short-circuited metal-insulator-metal stack (metal: Mo(110), insulator: wurtzite Al0.67Sc0.33N(0001)), 8 cation planes thick, ordered alloy with zigzag chains of the rarer cation, bcc Mo strained to fit the film, single domain, with Ti in place of the metal of the electrode's first plane at its top interface, polarized toward the top interface
functional: TASK on r²SCAN+rVV10 geometries
remark: not checked against measurements; an interface reacted
n-type barrier-height shift at the top interface compared with the unmodified one: -0.65 eV

ferroelectric o-phase (Pca21) Hf0.5Zr0.5O2 (001) layer between two grounded Mo (110) contacts, 8-cation-layer film, cation-ordered, strained bcc Mo electrodes matching the film, abrupt single domain, cubic fluorite taken as zero polarization, Al in place of Mo in the top electrode's first plane, the top interface at the tail of P
functional: RPBE on r²SCAN+rVV10 geometries
remark: not checked against measurements; an electrode reconstructed
n-type barrier-height shift at the top interface compared with the unmodified one: -0.28 eV